Task: estimate the r2SCAN result for the (001) surface plane of alpha-CNb$_2$ (space group #62).
Answer: work function Φ 3.68 eV

Task: estimate the r2SCAN result for As$_2$Ni$_4$Tb (space group #136).
Answer: B$_0$ 161 GPa